DFT results

[Mn(C2H3N3)2(H2O)4]2+ in water (octahedral, sextet, ligand bound by 2 ring N, protonated at ring N ×2; ligand, in any protonation state: 1,2,4-triazole) was studied in ωB97M-V/SMD//B3LYP-D4 with no outer waters, where its lowest Wiberg bond order from Mn to the ligand's ring N equals 0.18, its highest Wiberg bond order from Mn to the ligand's ring N equals 0.19, its smallest Wiberg bond order among the Mn–OH2 bonds equals 0.14 and its Mn–H₂O Wiberg bond order (highest value) equals 0.15.